DFT results

crystal	space group	method	average distance from the As site to its 3 nearest neighbors [Å]
monoclinic BaAsBS4	C2/m, No. 12	DFT-HSE06	2.286